According to transition-state theory on r2SCAN+rVV10 (no better than guessing on published processes), the initial uptake of bis(cyclopentadienyl)ruthenium after the inhibitor aniline (100 Pa; a layer with a one-molecule gap in each cell wherever it stays) on pristine Ru(0001) against a methylated amorphous SiO2 model of SiOCH bearing 2.8 Si-CH3 and 1.4 OH groups per nm² (partial pressure of the precursor: 10 Pa) (remark: this method missed its lab check on sticking probabilities; first steps on ideal surfaces, not a film's selectivity; one patch of a glass that a learned potential made; the slab may have a lower form; this approach missed its lab check on selectivity; uptake on Ru(0001) may be too high; uptake on SiOCH is rough) has an orders of magnitude by which uptake on Ru(0001) is faster than on SiOCH at 150 °C of 23.9, an orders of magnitude by which uptake on Ru(0001) is faster than on SiOCH at 250 °C of 19.2 and an orders of magnitude by which uptake on Ru(0001) is faster than on SiOCH at 350 °C of 16.1.